We ran hybrid DFT (HSE06) on the (11-20) AgInSeTe surface in R3m (6.7-Å-thick slab) and found that its conduction band minimum below the vacuum level is 4.50 eV.

We ran SCAN+rVV10 on the (110) MgHf2Zr surface in P4mm (6.6-Å-thick slab) (remark: doubtful: it includes the strain energy of another functional's geometry) and found that its surface energy is 1.80 J m⁻².

When CaNiAgGe in P4/nmm is calculated with MS1 (remark: doubtful: it includes the strain energy of another functional's geometry), the ΔE_f is -0.34 eV per atom.

When the (110) LiTiFePt surface in F-43m (6.2-Å-thick slab) is calculated with DFT-PBEsol, the net magnetization is 0.34 Bohr magnetons per atom.

When LaAu3As2 in P-1 is calculated with DFT (r2SCAN), the N(E) within ~0.4 eV of E_F is 0.157 states/eV per atom.

We ran DFT-PBEsol on Hg_Al (next to 2 P and 2 Sb) in Al3P2Sb in I-4m2 (1 of 15 replaced) and found that its computed largest gap near E_F is 0.401 eV and its computed energy gap between occupied and unoccupied states is 0.000 eV.

We ran DFT (r2SCAN) on Rb_Ba in Ba2LaTaO6 in C2/m (12.5% Rb substitution) and found that its a-axis lattice constant is 10.56 Å, its lattice parameter b is 6.108 Å, its c-axis lattice parameter is 6.170 Å, its mean dopant–neighbour distance over the 5 closest atoms is 2.975 Å and its lattice volume change on a per-atom basis is 0.456 %.

When InAlPSb in P3m1 is calculated with SCAN+rVV10, the computed energy gap between occupied and unoccupied states is 0.000 eV.